Simulation summary

We ran r²SCAN on Hf2Al4C5 (R-3m) and found that its calculated bandgap is 0.0 eV.